Calculated properties

According to ωB97M-V/SMD//B3LYP-D4, the aqueous cleavage of the Si-Si bond of SiF-Si under the dimer of a nine-atom cage cut from Si(100) and capped with H (a cluster model of silicon) by F⁻ (3 further explicit waters, etchant at 1 mol/L, associative path) (remark: this method missed its lab check; the change with temperature is unreliable; rough, as its top isn't a saddle) has an activation free energy at 80 °C (largest rise from the reactants or any earlier minimum) of 73.4 kJ mol⁻¹ and a base-10 logarithm of the per-bond Eyring rate in s⁻¹ at 80 °C and an etchant concentration of 1 mol L⁻¹ of 2.0. At the r2SCAN meta-GGA level, O replacing N in the TaN(001)/m-HfO2(001)/TaN(001) MIM stack (in the electrode's outer plane at interface 1, at a site bonded to 5 Ta, 7.5×10¹³ per cm²) (remark: one site in one model) shows a nearest-neighbour distance of the O atom (O–Ta) of 2.11 Å. At the scalar-relativistic ωB97M-V level, an isolated Pd⁰–Te⁰ atom pair (lowest electronic state found, head-on collision, by centre-of-mass energy) (remark: not checked against measurements) shows an internuclear separation at closest approach for E = 1000 eV of 0.719 Å and an internuclear separation at closest approach for E = 3000 eV of 0.520 Å. According to HSE06//r2SCAN+rVV10, the initially bare amorphous InGaZnO4 surface after substitution of 2 Cl for each of 3.4 O atoms per nm² (1.16 nm² cell) (remark: a rebuilt layer, which a real surface needn't reach; one patch of a glass that a learned potential made) has a highest occupied energy level in the top half of the slab with respect to vacuum of -8.42 eV and a lowest unoccupied eigenvalue of the upper half of the slab, aligned to the vacuum level of -5.46 eV. According to HSE06 on r2SCAN geometries, an O atom (bonded to 2 In, 1 Ga and 1 Zn; to 2 In and 1 Ga without the defect; 3.46 Å from the defect) at an O vacancy holding one H (charge -1; as H on metal; the missing O was bonded to 2 In and 2 Zn; nearest metals In at 2.1 Å, Zn at 2.2 Å, Zn at 2.3 Å, In at 2.4 Å and In at 2.8 Å) in amorphous 4:2:3 indium-gallium-zinc oxide (remark: such values missed their lab check; a learned potential made the glass; it may ionize in a larger cell; metals trap two of the electrons, and in HSE06 such forms are almost never as stable as charge +1) has a C_Q (e²qQ/h) of ¹⁷O of -2.61 MHz. According to LC-ωPBE-D3(BJ)/SMD//B3LYP-D4, HF2⁻-mediated Si–O bond scission in [Si(OH)3–OB(OH)3]⁻ (borosilicate glass cluster model) in water (3 further explicit waters, etchant at 1 mol/L, an alternative to the lowest path found, associative path) (remark: this method missed its lab check; continuum solvation is poor at so high a charge) has an activation free energy at 25 °C (largest rise from the reactants or any earlier minimum) of 65.2 kJ mol⁻¹. At the transition-state theory on r2SCAN+rVV10 (no better than guessing on published processes) level, the initial uptake of MoO2Br2 with no inhibitor on TiN(100) (bare) versus OH-terminated a-SiO2 at 4.1 per nm² (precursor at 10 Pa) (remark: this method missed its lab check on sticking probabilities; first steps on ideal surfaces, not a film's selectivity; one patch of a glass that a learned potential made; the limits are for a further step that takes 1 s or no time; the slab has a lower form; this approach missed its lab check on selectivity; uptake on TiN(100) may be too high) shows a lower limit of the base-10 logarithm of the rate of uptake on TiN(100) relative to that on SiO2 at 250 °C of 2.2, a lower limit of the base-10 logarithm of the rate of uptake on TiN(100) relative to that on SiO2 at 400 °C of 2.8, a lower limit of the base-10 logarithm of the rate of uptake on TiN(100) relative to that on SiO2 at 550 °C of 3.2, a log10 of the TiN(100)/SiO2 uptake rate ratio, upper limit, at 250 °C of 4.6, a log10 of the TiN(100)/SiO2 uptake rate ratio, upper limit, at 400 °C of 4.7 and a log10 of the TiN(100)/SiO2 uptake rate ratio, upper limit, at 550 °C of 4.7. At the scalar-relativistic r2SCAN level, an isolated Be⁰–In⁰ atom pair (lowest electronic state found, the interaction energy over the bare nuclei's repulsion) (remark: not checked against measurements) shows a screening function χ at an internuclear separation of 0.4 Å of 0.113, a screening function χ at an internuclear separation of 0.45 Å of 0.0931, a screening function χ at an internuclear separation of 0.5 Å of 0.0783, a screening function χ at an internuclear separation of 0.6 Å of 0.0566, a screening function χ at an internuclear separation of 0.7 Å of 0.0399 and a screening function χ at an internuclear separation of 0.8 Å of 0.0279. According to DFT-LDA, an antiparallel bilayer of MoSe2 on WSe2 in AbA AcA stacking (sites lettered from the bottom, anions in capitals, strained to a common lattice) (remark: not checked against measurements) has a total energy referenced to the AbA BaB-stacked structure of 75.28 meV per unit cell, a vertical separation between the closest atomic planes of neighboring layers of 3.755 Å and an electrostatic potential jump from the vacuum below to the vacuum above of -18.9 mV. At the HSE06 (partly with r2SCAN force constants) + T-matrix and Boltzmann transport level, a substitutional Ge impurity at the Al site (GeAl) in wurtzite AlN (charge -1, no free-carrier scattering, 1e20 defects/cm³) (remark: the same calculation in r2SCAN missed its lab check on dopants that give free carriers; the defect's scattering is probably a little low) shows an average inverse relaxation time for phonon-defect scattering at 2 THz of 19 ns⁻¹, an average inverse relaxation time for phonon-defect scattering at 3 THz of 380 ns⁻¹, an average inverse relaxation time for phonon-defect scattering at 4 THz of 69 ns⁻¹, an average inverse relaxation time for phonon-defect scattering at 6 THz of 140 ns⁻¹, an average inverse relaxation time for phonon-defect scattering at 8 THz of 130 ns⁻¹ and an average inverse relaxation time for phonon-defect scattering at 12 THz of 140 ns⁻¹. At the r2SCAN-D4//ωB97X-D3(BJ) level, the gas-phase dissociative electron attachment e⁻ + NEt → CH3CHN⁻ + H (parent molecule: ethylnitrene) (remark: not checked against measurements) shows a thermodynamic threshold (T = 0 K) of 0.81 eV. At the RPBE level, a substitutional In impurity at the Ta site (InTa) in cubic TaC (remark: not checked against measurements) shows a trace of the relaxation volume tensor of 4.6 Å^3, a rate of change of formation energy with (001) in-plane biaxial tensile strain of -146 meV/% and a dE_f/dε (uniaxial stress ∥ [100], tensile ε > 0) of -62 meV/%. According to transition-state theory on ωB97M-V//PBE0-D3(BJ), the gas-phase reaction ZnCl(NHiPr) → ZnCl(NH2) + propene (remark: not checked against measurements) has a log10 of the high-pressure-limit rate constant in s⁻¹ at 200 °C of -17.7, a log10 of the high-pressure-limit rate constant in s⁻¹ at 300 °C of -12.3 and a log10 of the high-pressure-limit rate constant in s⁻¹ at 400 °C of -8.5. At the transition-state theory on optB88-vdW//r2SCAN+rVV10 level, benzotriazole adsorbed on bare (0001) face of ruthenium (1.01 nm² cell) (remark: not checked against measurements) shows an Arrhenius desorption activation energy of the intact molecule at 250 °C of 2.49 eV, a decadic logarithm of the molecular desorption rate constant in s⁻¹ at 150 °C of -10.3, a decadic logarithm of the molecular desorption rate constant in s⁻¹ at 250 °C of -4.6, a decadic logarithm of the molecular desorption rate constant in s⁻¹ at 350 °C of -0.8 and a decadic logarithm of the molecular desorption rate constant in s⁻¹ at 450 °C of 2.0. According to RPBE//rev-vdW-DF2, F loss from adsorbed MoNF2 to give MoNF* and F* on β-Mo2N(001) with Mo/N termination (remark: this method puts whole depositions too far uphill) has a surface reaction energy ΔE, each adsorbate in its own cell of -0.12 eV. According to ωB97M-V//ωB97X-D3(BJ), the gas-phase oxidative addition Ir(EtCp) + CH4 → IrH(EtCp)(CH3) has an Eckart transmission coefficient at 100 °C for the highest-energy transition state of the singlet path of 1, an Eckart transmission coefficient at 200 °C for the highest-energy transition state of the singlet path of 1, an Eckart transmission coefficient at 300 °C for the highest-energy transition state of the singlet path of 1 and an Eckart transmission coefficient at 400 °C for the highest-energy transition state of the singlet path of 1. According to LAK on r2SCAN geometries, an O atom (bonded to 2 In and 1 Zn; 3.85 Å from the defect) at interstitial H (charge -1; as H on metal; nearest metals Zn at 1.8 Å, In at 1.9 Å, In at 2.8 Å, Zn at 3.1 Å and Ga at 3.3 Å) in amorphous In-Ga-Zn oxide (In:Ga:Zn = 3:1:2) (remark: such values missed their lab check; a learned potential made the glass; usually not the lowest form at this charge) has a C_Q (e²qQ/h) of ¹⁷O of 3.79 MHz. At the HSE06 hybrid DFT level, Ni on Ga's site in wurtzite GaN (P63mc) (in its lowest form at each charge) (remark: not checked against measurements) shows a hydrostatic strain-induced shift in formation energy for charge state q = 0 at ΔV/V = -1.5% of -14 meV, a hydrostatic strain-induced shift in formation energy for charge state q = 0 at ΔV/V = +1.5% of 13 meV, a change in defect formation energy at -2% biaxial strain in the (001) plane for charge state 0 of -40 meV, a change in defect formation energy at +2% biaxial strain in the (001) plane for charge state 0 of 20 meV, a strain-induced shift in formation energy for the lowest-energy defect orientation, uniaxial stress along [100], -1% strain, q = 0 of -6 meV and a strain-induced shift in formation energy for the lowest-energy defect orientation, uniaxial stress along [100], +1% strain, q = 0 of 4 meV. According to scalar-relativistic r2SCAN, an isolated Ge⁰–Cd⁰ atom pair (lowest electronic state found, classical scattering by the repulsive part of the potential, by centre-of-mass energy) (remark: not checked against measurements) has a σ_m at 100 eV of 4.48 Å², a σ_m at 300 eV of 2.90 Å², a σ_m at 1000 eV of 1.59 Å² and a σ_m at 3000 eV of 0.835 Å². At the r2SCAN+rVV10//rev-vdW-DF2 level, atomic C adlayer on Si-terminated tetragonal MoSi2(112) (1.24 nm² cell) (remark: not checked against measurements) shows a mean reaction energy per adsorbate for forming the adlayer from CH4(g) and H2(g), at 0.8 nm⁻² of 2.50 eV. According to ωB97M-V//ωB97X-D3(BJ), the gas-phase dissociation TaCl4(OEt) → TaCl3(OEt) + Cl (remark: not checked against measurements) has a bond dissociation energy at 0 K of 3.83 eV. At the scalar-relativistic r2SCAN level, an isolated Ga⁰–Tl⁰ atom pair (lowest electronic state found, spin-unrestricted) shows a ⟨S²⟩ at 0.8 Å of 0.00, a ⟨S²⟩ at 0.9 Å of 0.00, a ⟨S²⟩ at 1 Å of 2.01, a ⟨S²⟩ at 1.1 Å of 2.01, a ⟨S²⟩ at 1.2 Å of 2.01 and a ⟨S²⟩ at 1.3 Å of 2.01. At the HSE06 hybrid DFT level, a substitutional B impurity at the Hf site (BHf) in baddeleyite-type HfO2 (net spin 1 μB at charge 0 and 0 μB at charge -1) (remark: it has rearranged away from the named sites; the host also self-traps holes; such energies were too low in their lab check) shows a vertical excitation energy from the VBM to the defect level, initial charge state 0 of 2.38 eV. At the r2SCAN+rVV10 level, lone platinum atom on a free-standing one-layer 1T-SnS2 membrane with one missing S atom in the top face (remark: not checked against measurements; from below, a trap on the path costs more to leave) shows a ΔE‡ for downward passage through the sheet, relative to the landing site on the upper face of 1.80 eV and a penetration barrier from below, relative to the landing site of 1.36 eV. According to ωB97X-D3(BJ), gaseous Ti(MeCp)Br3⁺ (doublet, cation of: tribromo(methylcyclopentadienyl)titanium) has a zero-point energy of 3.129 eV. At the r2SCAN meta-GGA level, wurtzite GaN containing 4.17 at.% erbium relative to total cations (stress-free, one quasi-random Ga46Er2N48 cell) (remark: not checked against measurements) shows a thickness coupling coefficient kt² of 1.9 %. According to ωB97M-V/SMD//B3LYP-D4 with no outer waters, the aqueous equilibrium [AgCl2]⁻ + Cl⁻ ⇌ [AgCl3]²⁻ (remark: this method missed its lab check; the method's mean absolute error on like measurements is 8.1 log units) has a log10 of the stability constant at 25 °C of 0.3 and a Δ_rG° at 25 °C of -1.6 kJ mol⁻¹. According to DFT (PBEsol), Fe (Im-3m) (in tension along [100], other stresses relaxed) has a ΔV/V_0 at 15% tensile strain of 4.0 %, a ΔV/V_0 at 16.2% tensile strain of 4.3 %, a ΔV/V_0 at 17.5% tensile strain of 4.5 %, a ΔV/V_0 at 18.6% tensile strain of 4.7 %, a ΔV/V_0 at 20% tensile strain of 4.9 % and a ΔV/V_0 at 22.5% tensile strain of 5.3 %. At the harmonic transition-state theory on r2SCAN+rVV10//rev-vdW-DF2 level, the decomposition CH3NH* → CH2NH* + H* over Al-terminated γ-TiAl(110) (remark: the same calculation in rev-vdW-DF2 missed its lab check on barriers; the slab's lower magnetic state isn't used) shows a log10 k_fwd (s⁻¹) at 200 °C of -1.7, a log10 k_fwd (s⁻¹) at 300 °C of 0.8, a log10 k_fwd (s⁻¹) at 400 °C of 2.6 and a log10 k_b (s⁻¹ per site, unit coverages) at 300 °C of 2.5. According to rev-vdW-DF2, diffusion of the Ni self-interstitial along the coincidence interface of Pnma NiSi(010) with two sheets of graphene (matched at 4:21 surface cells, rotated by 12.6°, graphene strained by 2.4% and 1%) (remark: the same calculation in r2SCAN missed its lab check; an idealized interface; a path might leave an antisite behind) has a migration energy along [100] of 0.85 eV, a migration energy along [00-1] of 0.85 eV, a minimum migration barrier over directions, relative to the bulk value of -1.14 eV and a migration barrier in the easiest direction minus the bulk's, plus the segregation energy of -2.27 eV. At the r2SCAN+rVV10 level, Cr-doped monoclinic ZrO2 (P21/c) with Cr on 6.25% of cation sites and charge-compensating vacancies on 1.56% of O sites (stress-free, one quasi-random Zr30Cr2O63 cell) shows an effective coordination of Cr atoms of 5.3, an average bond length of Cr of 1.998 Å, an effective coordination of Zr atoms of 6.6, an average bond length of Zr of 2.136 Å, an effective coordination of O atoms of 3.4 and an average bond length of O of 2.129 Å. At the r2SCAN meta-GGA level, interstitial O in amorphous In-Ga-Zn oxide (In:Ga:Zn = 5:1:3) (charge -2, as an oxide ion, with O bonded to Ga at 2.02 Å, Zn at 2.03 Å, Zn at 2.13 Å, In at 2.16 Å) (remark: a learned potential made the glass) shows a highest harmonic wavenumber of the defect with the host atoms frozen of 530 cm^-1 and an AIM charge q(O) of that atom of -1.29 e.